Calculated properties

ordered Hf<sub>0.5</sub>Ti<sub>0.5</sub>H<sub>2</sub> (space group P4/mmm, No. 123) by LDA => atomic volume 8 A^3/atom